Simulation summary

[r²SCAN] La3MgIn12 (P4/mmm, no. 123): In 5p orbital occupancy per atom = 1.9, In 5p-band center vs. E_F (occupied states) = -2.77 eV